Within hybrid DFT (HSE06), a regular As-As bond with added 2 H near the interface of Al2O3 on As-terminated GaAs(001) (1.0 Å into the GaAs from interface 1, the upper As-terminated (001) face of GaAs against Al2O3) (remark: one site in one model; shallow levels aren't counted) is found to have a thermodynamically stable charge state for all Fermi levels in the GaAs gap of 0.00 e.